Simulation summary

W3MoSe12 (space group P4/mmm)
functional: PBEsol
computed band gap E_g: 0.0 eV

Y2CdS4 thiospinel, -1.5% (001) biaxial strain
functional: PBE0
computed band gap E_g: 2.8 eV

Hf2SnO6 (space group I4/mmm), under 4 GPa pressure
functional: GLLB-SC
computed band gap E_g: 3.8 eV

Sr2CaTi2O7 (space group I4mm), +0.75% (100) biaxial strain
functional: PBE
computed band gap E_g: 1.8 eV

MnCo2Ni (space group Pmm2)
functional: LDA
computed band gap E_g: 0.0 eV

TaVMoO8 (space group Cm), under uniaxial strain of -2% in the [001] direction
functional: HSE06
computed band gap E_g: 2.3 eV

CGeSi14 (space group P-42m)
functional: HSE06@PBE
computed band gap E_g: 0.7 eV

SiGe (space group P-6m2), ε = +2% along [11-20], all other strain components zero
functional: rSCAN
computed band gap E_g: 0.4 eV
experimental value: Si0.5Ge0.5 (alloy, amorphous): optical gap 1.45 eV (film, hydrogenated a-Si,Ge:H, about 50 at.% Ge, glow discharge, Tauc plot)

Hg2Mg4Se3Te3 (space group P3m1)
functional: HSE06
computed band gap E_g: 0.3 eV

ZrMo2O8, sheet, uniaxial ΔL/L_0 = +1.6% along the in-plane direction orthogonal to a shortest lattice vector
functional: PBEsol
computed band gap E_g: 3.3 eV

YGa4AlN6 (space group P3m1)
functional: HSE06@PBE
computed band gap E_g: 2.9 eV

SnGe2O6 (space group C222), under 8 GPa pressure
functional: PBE
computed band gap E_g: 1.4 eV

B2 CoFe (space group Pm-3m), -3% uniaxial strain along [110], other dimensions held
functional: PBEsol
computed band gap E_g: 0.0 eV
experimental value: unstrained CoFe (phase not stated): band gap 0 eV (metallic, no gap)

WReO6 (space group P4/mmm), +3% biaxial strain in (110), no Poisson relaxation
functional: WC
computed band gap E_g: 0.0 eV

Ba2SnTiO6 (space group Fm-3m), ε = -3% along [110], all other strain components zero
functional: PBEsol
computed band gap E_g: 3.1 eV

MgInAlO4 (space group R3m)
functional: HSE06
computed band gap E_g: 4.1 eV